Calculated properties

* loss of chlorine from Al(N(CH3)2)2Cl* to form Al(N(CH3)2)2* and Cl* on aluminum-terminated NiAl(100): RPBE//rev-vdW-DF2 (remark: this method puts whole depositions too far uphill) reaction energy (each species adsorbed separately) 0.11 eV
* formation of Ta(HI)NI3* from Ta(NH)I4* on the N-terminated (10-11) facet of ε-phase TaN: r2SCAN+rVV10//rev-vdW-DF2 (remark: this method puts whole depositions too far uphill) reaction energy (each species adsorbed separately) 1.37 eV
* fluorinated (-111)-oriented slab of monoclinic ZrO2 with 18.0 × 10¹⁴ fluorine atoms per cm², ligand transfer F* + SiHCl(CH3)2 → H* + SiFCl(CH3)2, which hands H to a top Zr atom (originally bonded to 5 F and 3 O), lateral cell area of 1.33 nm²: r2SCAN+rVV10 (remark: not checked against measurements; the product has a lower form; the starting site has a lower form; the surface is metastable, as it has a lower form) reaction energy (from the separated reactants to the separated products) 0.79 eV, desorption energy of the gaseous product 0.64 eV
* bond-breaking step HCOOH* → HCOO* + H* on oxygen-precovered ruthenium (0001), 5.9 O nm⁻², simulation cell of 1.02 nm² in the surface plane: optB88-vdW//rev-vdW-DF2 (remark: not checked against measurements) reaction energy (each species adsorbed separately) -0.40 eV
* loss of one Cl atom from adsorbed Al(CH3)Cl2 to the Co(0001) surface, leaving Al(CH3)Cl* and Cl*: r2SCAN+rVV10//rev-vdW-DF2 (remark: this method puts whole depositions too far uphill; a bond is so stretched that an adsorbate may be little more than its pieces) reaction energy (each species adsorbed separately) -0.09 eV
* reaction Al(MeCp)* → Al* + (MeCp)* on Al-terminated D023-ZrAl3(110): RPBE//rev-vdW-DF2 (remark: this method puts whole depositions too far uphill) reaction energy (each species adsorbed separately) 0.08 eV
* detachment of CH3 from surface-bound Hf(CH3), with both CH3 and Hf staying adsorbed, on Hf/N-terminated HfN(100): optB88-vdW//rev-vdW-DF2 (remark: this method puts whole depositions too far uphill) reaction energy (each species adsorbed separately) 0.58 eV
* SiH3CH3(ad) → SiH2CH3(ad) + H(ad) on Ni/Si-terminated NiSi(111) precovered with CH2CHCH2 at 1.7 × 10¹⁴ cm⁻², simulation cell of 1.16 nm² in the surface plane: optB88-vdW//rev-vdW-DF2 (remark: not checked against measurements) reaction energy (each species adsorbed separately) -1.18 eV
* reaction Rh(MeCp)(chd)* → Rh(cyclo[CH2CHCHCHCHCH])(MeCp)* + H* on Rh(100), chd: 1,3-cyclohexadiene: rev-vdW-DF2 (remark: this method puts whole depositions too far uphill; an adsorbed state has a lower form, perhaps behind a barrier; a bond is so stretched that an adsorbate may be little more than its pieces) reaction energy (each species adsorbed separately) -3.05 eV
* amorphous organosilica (SiCOH) with a quarter of its siloxane linkages replaced by Si-CH2-Si (represented by Si32C16O48H32), reaction Si-C + HBr → Si-Br + H-C of one molecule with one Si-C bond, mean of representative bonds, n = 3: r2SCAN on r2SCAN+rVV10 geometries (remark: the same calculation in r2SCAN+rVV10 missed its lab check on reaction energies; the glass is a bond-switching model) reaction energy (from the free gas and the empty glass, negative if favourable) 0.57 eV
* formation of 2 O* from surface-bound O2 on the (111) facet of Ir with 1.9 Cp rings per nm² already adsorbed, simulation cell of 1.61 nm² in the surface plane: RPBE//rev-vdW-DF2 (remark: not checked against measurements; an adsorbed state may be short-lived; the layer has a lower arrangement that the search missed) reaction energy (each species adsorbed separately) -1.95 eV
* decomposition of chemisorbed or physisorbed TiCl2 to surface-bound TiCl and Cl on Si/Ti-terminated Ti5Si3(0001): rev-vdW-DF2 (remark: this method puts whole depositions too far uphill; the program warned about an electronic state) reaction energy (each species adsorbed separately) -0.51 eV
* SiBr2I2* → SiBr2I* + I* on Si-terminated ZrSi2(021) (c < a < b): rev-vdW-DF2 (remark: not checked against measurements) reaction energy (each species adsorbed separately) -1.81 eV
* otherwise hydrogen-covered diamond (110) surface, reaction NH2* → NH* + H* (decomposition of an adsorbed fragment; the group's H moves to a surface C atom that is bonded to its site) at two bonded surface atoms (C-NH2 and bare C), periodic cell with a 1.07 nm² cross section: r2SCAN+rVV10 (remark: not checked against measurements) reaction energy 0.00 eV
* OH-functionalized amorphous SiO2 at 4.1 OH/nm², etch step (*O)2SiF2 + HCl(g) + NH3(g) → (*O)SiClF2 + *OH + NH3(g) (HCl breaking the Si-O back bond, with NH3 as the proton's relay; once the site has reacted with 1 HF), reacting Si: initial d(Si-F) = 1.57, 1.58 Å, d(Si-O) = 1.60, 1.61 Å, 1.61 Å bond broken, 1.45 nm² supercell: HSE06-D3(BJ)//r2SCAN+rVV10 (remark: not checked against measurements; one patch of a glass that a learned potential made; one site of one small amorphous model; the product is barely a minimum; the surface is metastable, as it has a lower form) reaction energy (from the separated reactants to the adsorbed products, before desorption) -0.67 eV, desorption energy of the gaseous product 0.60 eV
* the reaction SiBr2Cl* → SiBrCl* + Br* on Si-terminated Mo5Si3(110): optB88-vdW//rev-vdW-DF2 (remark: not checked against measurements) reaction energy (each species adsorbed separately) -1.00 eV
* CH3OH* → CH2OH* + H* on Mo(321) precovered with 1.2 C6H6/nm², simulation cell of 1.67 nm² in the surface plane: rev-vdW-DF2 (remark: not checked against measurements) reaction energy (each species adsorbed separately) -0.62 eV
* conversion of surface-bound WF6 and AlH2 into surface-bound WF5 and AlH2F on W(110): r2SCAN+rVV10//rev-vdW-DF2 (remark: this method puts whole depositions too far uphill; an adsorbed state has a lower form, perhaps behind a barrier) reaction energy (each species adsorbed separately) -3.18 eV
* decomposition of chemisorbed or physisorbed CH3CH(CH2)NCHCNC(CH3)CH3 to surface-bound CH3CH(CH)NCHCNC(CH3)CH3 and H on Co/Si-terminated CoSi2(110): RPBE//rev-vdW-DF2 (remark: not checked against measurements) reaction energy (each species adsorbed separately) 0.17 eV
* dissociation SiH3Cl* → SiH2Cl* + H* on the mixed Ru/Si-terminated RuSi(110) surface (CsCl structure) precovered with 6.2 CO per nm², simulation cell of 0.97 nm² in the surface plane: optB88-vdW//rev-vdW-DF2 (remark: not checked against measurements; it may split as it lands) reaction energy (each species adsorbed separately) -0.31 eV
* the reaction WBr* → W* + Br* on Si-terminated tetragonal WSi2(112) precovered with 14.5 Si per nm², 1.24 nm² cell: RPBE//rev-vdW-DF2 (remark: this method puts whole depositions too far uphill; the surface itself rearranges; the layer rearranges into a lower form than its reference; an adsorbed state may be short-lived; the search may have missed a lower arrangement of the layer) reaction energy (each species adsorbed separately) -0.14 eV
* bond cleavage in adsorbed CH3 yielding CH2* + H* on the Mo/Si termination of tetragonal MoSi2(110): optB88-vdW//rev-vdW-DF2 (remark: not checked against measurements) reaction energy (each species adsorbed separately) -0.01 eV
* otherwise unpassivated InSb(110) surface, reaction C2H5* + H* → C2H6(g) (recombinative desorption) at two top atoms that face each other across a trough (In-C2H5 and Sb-H), 1.80 nm² slab cell: ωB97M-V//r2SCAN+rVV10 (remark: not checked against measurements) reaction energy (to the separated products) -1.00 eV, reaction energy (to the adsorbed products, before desorption) -1.31 eV, desorption energy of the gaseous product 0.31 eV
* F-covered Si(110) with one adatom bound to each topmost Si, etch step (*Si)(*SiF)SiF2 + F2(g) → (*SiF)SiF3 + *SiF (F2 breaking the Si-Si back bond; once the site has reacted with 1 F2), periodic slab with a lateral area of 1.25 nm²: rev-vdW-DF2//r2SCAN+rVV10 (remark: not checked against measurements) reaction energy (from the separated reactants to the product) -8.08 eV
* GeO2 (amorphous), reaction Ge-O + CH3OH → Ge-OCH3 + H-O of one molecule with one Ge-O bond, site selected for a low-lying product state, Ge–O distance 1.77 Å, first shell of 4 O for the attacked Ge and 2 Ge for the leaving O, Ge–O–Ge = 111°: r2SCAN+rVV10 (remark: this method missed its lab check on reaction energies; a learned potential made the glass; other bonds change too; the attacked bond doesn't fully break) reaction energy (from the free gas and the empty glass, negative if favourable) -0.91 eV
* SiH3CH3(ad) → SiH2CH3(ad) + H(ad) on Co/Si-terminated CoSi(100) precovered with CH3 at 6.8 × 10¹⁴ cm⁻², simulation cell of 1.17 nm² in the surface plane: RPBE//rev-vdW-DF2 (remark: not checked against measurements; the layer rearranges into a higher form than its reference, and a lower one may exist) reaction energy (each species adsorbed separately) -0.21 eV
* ZnSnO3 (amorphous), reaction Zn-O + NH3 → Zn-NH2 + H-O of one molecule with one Zn-O bond, at a representative 1.91 Å Zn–O bond, with the attacked Zn coordinated by 4 O, and the leaving O by 2 Zn and 1 Sn at 103° and 117° to that bond: rev-vdW-DF2 on r2SCAN+rVV10 geometries (remark: the same calculation in r2SCAN+rVV10 missed its lab check on reaction energies; a learned potential made the glass; other bonds change too; the search is unsure in glasses with a metal; includes a lasting rearrangement of the glass) reaction energy (from the free gas and the empty glass, negative if favourable) 1.61 eV
* pristine TiN(100) surface, reaction CCTBA → CO* + C11H10Co2O5* (dissociative adsorption), 1.16 nm² slab cell: RPBE//r2SCAN+rVV10 (remark: not checked against measurements) reaction energy (from the separated reactants to the product) 0.42 eV, reaction energy (from the separated reactants to the product, at the best site found) 0.16 eV
* hydroxylated rutile SnO2(110) with 4.7 terminal OH and 4.7 μ-OH per nm², reaction O-H* + Sn(OtBu)4 → O-Sn(OtBu)3* + tBuOH (first ligand exchange), 1.29 nm² slab cell: rev-vdW-DF2//r2SCAN+rVV10 (remark: not checked against measurements; sensitive to the slab's thickness) reaction energy (from the separated reactants to the separated products) -0.43 eV, reaction energy (from the separated reactants to the separated products, at the best site found) -0.85 eV, reaction energy (from the separated reactants to the adsorbed products, before desorption) -0.97 eV, desorption energy of the gaseous product 0.54 eV
* reaction Al(iPr-amd)* → Al* + iPr-amd* on Al-terminated Ni2Al3(10-11), iPr-amd: N,N'-diisopropylacetamidinate: rev-vdW-DF2 (remark: this method puts whole depositions too far uphill) reaction energy (each species adsorbed separately) -0.63 eV
* Si(001)-(2×1) with SB steps having rebonded edges and H passivation away from the reaction site, reaction Cl* + H* → HCl(g) (recombinative desorption) at the two atoms of the upper terrace's last dimer (Ge-Cl and Ge-H), 4.73 nm² slab cell: HSE06-D3(BJ)//r2SCAN+rVV10 with a ωB97M-V cluster correction (remark: not checked against measurements) reaction energy (to the separated products) 2.25 eV
* hydroxylated tetragonal SrTiO3(001), SrO termination, with 3.3 and 3.3 nm⁻² of two-Sr-bridging and lattice OH, respectively, etch step *Ti + *OH + HF(g) → *Ti-F + H2O(g) (HF turning OH into H2O, with its F going to Ti), lateral cell area of 1.21 nm²: rev-vdW-DF2//r2SCAN+rVV10 (remark: not checked against measurements; the surface is metastable, as it has a lower form) reaction energy (from the separated reactants to the separated products) -0.30 eV